Computed values

| crystal | space group | case | method | remark | result |
|---|---|---|---|---|---|
| Sr4IrAu | P4/mmm | (101) surface, 8.5 Å film | DFT (LDA) | doubtful: it includes the strain energy of another functional's geometry | surface energy 0.74 J/m² |
| ordered Hf₀.₅Zr₀.₅N | P6̄m2, No. 187 | neutral vacancy on the N sublattice, 48 atoms/cell | DFT (r2SCAN) | - | electronic density of states near the Fermi level (within about 0.4 eV) 0.272 states/eV per atom |
| Ta2Mo2S5Se3 | P3m1 | neutral Se vacancy (site 2 of 3), 48-atom cell | PBEsol+DMFT | - | largest screened d-shell local moment in the paramagnetic phase 0.055 μ_B; maximum instantaneous local moment of a d shell 1.786 μ_B |
| (100)-oriented Cu8 P1 surface | I4/mmm, No. 139 | 11.3 Å thick | hybrid DFT (HSE06) | doubtful: it includes the strain energy of another functional's geometry | surface energy 1.32 J/m² |
| Ba3SiO5 | I4/mcm | - | DD-r2SCANH | - | computed largest eigenvalue gap in the neighborhood of the Fermi level 6.261 eV; computed energy of the lowest unoccupied state relative to the highest occupied state 6.261 eV |
| (010)-oriented Be1 Hg1 S2 surface | Pmn2₁, No. 31 | 15.3 Å thick | DFT (LDA) | doubtful: it includes the strain energy of another functional's geometry | surface energy 0.55 J/m² |
| (101̄0)-oriented Au1 Sb1 Sn2 surface | R3̄m, No. 166 | 6.1 Å thick | DFT (r2SCAN) | - | work function Φ 4.31 eV |
| (010)-oriented F3 In1 V1 surface | C2/m, No. 12 | 8.0 Å thick | DFT (PBEsol) | - | work function Φ 3.84 eV |
| Fe15 Mn1 | Pm3̄m, No. 221 | neutral vacancy on the Fe sublattice (site 2 of 4), 32 atoms/cell | DFT (PBEsol) | - | electronic density of states near the Fermi level (within about 0.4 eV) 1.070 states/eV per atom; near-EF spin polarization 30.56 %; net spin magnetization integrated over the cell 62.82 μ_B; maximum site-projected spin moment 2.234 μ_B |
| RhPt2Pd8 | C2/m | (001) surface, 11.8 Å film | DFT (r2SCAN) | - | mean nearest-neighbour distance 2.681 angstrom; distance between the top and bottom atomic planes of the slab 11.04 angstrom; shortest interatomic distance 2.615 angstrom |
| Al2 Ir2 La1 | P4/nmm, No. 129 | - | DFT (PBEsol) | without LO-TO splitting | ω_max(Γ) 380 cm-1 |
| Ag6 Ni1 Zn1 | P4/mmm, No. 123 | - | DFT (r2SCAN) | - | cell volume per atom 16.0 A^3/atom |
| Pb2CdTe3 | Immm | - | DFT (PBEsol) | - | incompressibility 47 GPa |
| A15 Mo₃Sn | - | substitutional Mg on the Mo site, 1/24 substitution | r2SCAN+SOC | - | electronic density of states near the Fermi level (within about 0.4 eV) 0.540 states/eV per atom |
| Al2 Pd2 Ti3 | R3̄m, No. 166 | neutral vacancy on the Ti sublattice (next to 6 Al, 6 Pd and 2 Ti), 28 atoms/cell | SOGGA | - | electronic density of states near the Fermi level (within about 0.4 eV) 0.843 states/eV per atom; near-EF spin polarization 10.21 %; net spin magnetization integrated over the cell 7.907 μ_B; maximum site-projected spin moment 0.976 μ_B |
| Sr2La2MgIn3 | R3m | - | vdW-DF-C09 | - | electronic density of states near the Fermi level (within about 0.4 eV) 0.761 states/eV per atom |
| Au1 Cu1 Ni3 Sn2 | P1, No. 1 | neutral vacancy on the Cu sublattice, supercell size: 35 atoms, reference: pure elements | r2SCAN+SOC | doubtful: it includes the strain energy of another functional's geometry | ΔEf 0.81 eV |
| Al1 La2 O6 Sc1 | R3, No. 146 | neutral native La interstitial, 30 atoms/cell | DFT (r2SCAN) | - | greatest distance moved by any host atom 0.517 angstrom |
| (110)-oriented Ag1 Pd1 Sc1 surface | I4mm, No. 107 | 9.7 Å thick | PET-OMat-S (machine-learned potential) | - | surface energy 1.03 J/m² |
| Mo1 Se4 Sn1 | Cm, No. 8 | ultrathin sheet, 4 monolayers | rVV10 | - | electronic density of states near the Fermi level (within about 0.2 eV) 0.481 states/eV per atom |
| stannite Cu₂HgSiTe₄ | - | substitutional Se on the Te site, 1/16 substitution | hybrid DFT (HSE06) | - | computed largest eigenvalue gap in the neighborhood of the Fermi level 0.784 eV; computed energy of the lowest unoccupied state relative to the highest occupied state 0.784 eV |
| (100)-oriented Mg7 Sn1 surface | I4/mmm, No. 139 | 4.5 Å thick | BEEF-vdW | - | work function Φ 3.88 eV |
| ordered In₀.₇₅Al₀.₂₅Sb₀.₅As₀.₅ | Amm2, No. 38 | - | LAK | - | electron effective mass m* 0.05 m_e |
| (110)-oriented Co3 Mo1 W2 surface | Pmm2, No. 25 | 4.3 Å thick | AM05 | - | electronic density of states near the Fermi level (within about 0.2 eV) 1.126 states/eV per atom |